Calculations on GaInTi$_6$Se [F$\bar{4}$3m] with vdW-DF-cx (remark: doubtful: it includes the strain energy of another functional's geometry) yield a mixing energy relative to Ti$_6$Ga$_2$Se and Ti$_6$In$_2$Se in the Fm$\bar{3}$m structure of 5.243 meV per atom.